Simulation summary

crystal  space group  theory  result
BaMgNbO<sub>6</sub>Y  P1, No. 1  r²SCAN  electron density of states mass 4.7 m_e; effective density of conduction states at 300 K 2.5e+20 per cm³; distance to the next conduction band 0.25 eV; hole mass 3.6 m_e; hole density of states mass 4.5 m_e; effective density of valence states at 300 K 2.4e+20 per cm³
BiPuRb<sub>2</sub>Te<sub>4</sub>  P2/m, No. 10  r2SCAN+rVV10  formation energy -1.09 eV/atom
Ba<sub>4</sub>In<sub>2</sub>S<sub>5</sub>Se<sub>2</sub>  P4/mbm, No. 127  r2SCAN+rVV10  nearest neighbours (In–S) 2.43 Å; nearest neighbours (In–Se) 2.63 Å; nearest neighbours (Ba–S) 3.07 Å
AgCsF<sub>6</sub>Rb<sub>2</sub>  P2<sub>1</sub>/c, No. 14  r²SCAN  formation energy -2.31 eV/atom
GdN<sub>5</sub>Si<sub>3</sub>  P2<sub>1</sub>2<sub>1</sub>2<sub>1</sub>, No. 19  r²SCAN  magnetisation 0.79 T
InSbSe<sub>2</sub>  R-3m, No. 166  r2SCAN+rVV10  interband ε2 (3 eV) 15; interband ε2 (5 eV) 3.6
IrSbS  Pca21  r²SCAN  gap slope with pressure -11.7 meV/GPa; computed gap slope with log volume 1.79 eV; computed least direct gap slope with log volume 0.84 eV; hydrostatic bulk modulus 153 GPa
Ni8Ga2P  Immm  r²SCAN  reflectance (450 nm) 50 %; reflectance (550 nm) 56 %; reflectance (633 nm) 60 %; reflectance (650 nm) 61 %